Calculations on Ti2Ge (P31m) with DFT-HSE06 yield a DOS within ~0.4 eV of EF of 0.453 states/eV per atom.
Calculations on substitutional Zn on the Mn site (site 2 of 3) in Mn3Fe2Pd2Ni3 (P4mm) (16.7% Zn) with BEEF-vdW yield a DOS within ~0.4 eV of EF of 0.716 states/eV per atom, a spin polarization ratio near the Fermi energy of -42.31 %, a total spin moment per cell of 34.24 Bohr magnetons and a largest local spin magnetic moment μ_spin of 3.583 Bohr magnetons.
Calculations on substitutional P on the N site in CrMo2CN2 (P-6m2) (1 in 8) with r²SCAN+rVV10 yield a DOS within ~0.4 eV of EF of 0.378 states/eV per atom, a spin polarization ratio near the Fermi energy of 34.56 %, a total spin moment per cell of 6.6 Bohr magnetons and a largest local spin magnetic moment μ_spin of 2.197 Bohr magnetons.
Calculations on neutral O in an interstitial position in ScZrSi (P4/nmm) (24-atom cell) with DFT-r2SCAN yield a DOS within ~0.4 eV of EF of 0.631 states/eV per atom.